{"compound": "6R-tantalum(IV) sulfide", "space_group": "#160", "method": "r2SCAN+rVV10", "net spin moment (with spin-orbit coupling) [μB per formula unit]": 0.15}